1. trigonal ordered HfS0.5Se1.5 (P-3m1, trigonal), ε_biax = -1% in the (0001) plane: PBE+D3(BJ) E_strained − E_unstrained 2.328 meV atom⁻¹, average in-plane normal stress (+ tensile, − compressive) -1.545 GPa
2. hexagonal ordered Sn0.5Ge0.5 (P6_3mc, hexagonal), -1.2% uniaxial deformation along [0001]: LDA density of states within about 0.2 eV of the Fermi energy 0.026 states/eV per atom, E_strained − E_unstrained 1.491 meV atom⁻¹, applied uniaxial stress (σ > 0 for tension) -1.481 GPa
3. orthorhombic ordered Ta0.5Nb0.5Si (Immm, orthorhombic): r2SCAN atomic volume 15.6 Å^3/atom
4. RuMo3Si8 (Cmmm): PBE theoretical band gap 0.00 eV
5. monoclinic Si3N2P2 (Pm, monoclinic): PBE D_calc 3.020 g/cm³, nearest-neighbor distance averaged over all atoms 1.945 Å, unit-cell parameter a 7.538 Å, b-axis lattice constant 3.116 Å, c 8.541 Å, interaxial angle β in the conventional cell 107.2 °
6. tetragonal ordered Sr0.5Ca0.5PbO3 (I-42m, tetragonal): MACE-MPA-0 (machine-learned potential) ΔHf -1.83 eV/atom
7. WMo3C4 (P63/mmc), -2.4% biaxial strain in the (0001) plane: r2SCAN atomic volume 10.1 Å^3/atom
8. tetragonal ordered Cu2Cd0.5Zn0.5SnS4 (P-42m, tetragonal), ε_biax = -1% in the (001) plane: PBEsol strain perpendicular to the (001) plane 1.289 %
9. orthorhombic TiRuIr2O8 (Cmm2, orthorhombic), +1.6% uniaxial deformation along [010]: SCAN density of states within about 0.4 eV of the Fermi energy 0.458 states/eV per atom
10. monoclinic ordered Si0.5Ge0.5 (C2/c, monoclinic), pressurized to 0.5 GPa: r2SCAN (remark: doubtful) electron band mass 0.26 m_e
11. tetragonal Fe9CoPd2 (P4/mmm, tetragonal): PBEsol magnetization M 2.21 μB/atom
12. orthorhombic TiNbAl4 (Amm2, orthorhombic): PBE atomic volume 16.1 Å^3/atom
13. hexagonal Hf3Al3C5 (P6_3/mmc, hexagonal), ε_biax = +0.5% in the (0001) plane: PBEsol density of states within about 0.4 eV of the Fermi energy 0.084 states/eV per atom, E_strained − E_unstrained 0.942 meV atom⁻¹, average in-plane normal stress (+ tensile, − compressive) 2.541 GPa
14. rhombohedral Ga3ScO6 (R3, rhombohedral), in the Ga3AlO6 lattice: r2SCAN B0 304 GPa
15. orthorhombic TaNb2CN2 (Immm, orthorhombic), ε_biax = +3% in the (001) plane: PBEsol unit-cell parameter a 3.212 Å, b-axis lattice constant 4.530 Å, c 9.143 Å, D_calc 10.16 g/cm³, nearest-neighbor distance averaged over all atoms 2.187 Å, shortest center-to-vertex distance in the Ta coordination polyhedron 2.192 Å
16. Hf2CN (C2/m): TPSS density of states within about 0.2 eV of the Fermi energy 0.223 states/eV per atom